First-principles data

LAK on r2SCAN geometries run on InGaZnO4 (amorphous, quench rate = 270 K/ps), O atom (bonded to 2 In and 1 Zn; 3.66 Å from the defect) at an O vacancy holding one H (charge -1; as H on metal; the missing O was bonded to 2 In and 1 Ga; nearest metals Zn at 1.5 Å, In at 1.9 Å, Zn at 2.1 Å, Zn at 2.6 Å and Ga at 3.0 Å) (remark: such values missed their lab check; a learned potential made the glass; metals trap two of the electrons, and in HSE06 such forms are almost never as stable as charge +1; includes a lasting rearrangement of the glass) finished: oxygen-17 quadrupolar coupling C_Q = 4.73 MHz